Calculated properties

| formula | system | functional | remark | initial-state Si 2p binding-energy shift caused by the defect (one atom 1.9 Å from the defect's centre) [eV] | initial-state Si 2p binding-energy shift caused by the defect (one atom 2.0 Å from the defect's centre) [eV] | initial-state Si 2p binding-energy shift caused by the defect (one atom 2.1 Å from the defect's centre, the lower in value of 2 sorts there) [eV] | initial-state Si 2p binding-energy shift caused by the defect (one atom 2.1 Å from the defect's centre, the higher in value of 2 sorts there) [eV] | initial-state Si 2p binding-energy shift caused by the defect (mean over 2 atoms 3.5 Å from the defect's centre) [eV] | initial-state Si 2p binding-energy shift caused by the defect (mean over 2 atoms 3.7 Å from the defect's centre) [eV] |
|---|---|---|---|---|---|---|---|---|---|
| (110)Si/SiO2 structure | Si vacancy (charge -1; spin moment 1 μB; 8.6 Å into the Si from the interface; nearest its centre are Si at 1.9 Å, Si at 2.0 Å and Si at 2.1 Å) in a stack | PBEsol on HSE06 geometries | atoms' shifts narrowly missed their lab check; one small model of the interface | 0.24 | 0.22 | -0.42 | -0.32 | 0.04 | -0.23 |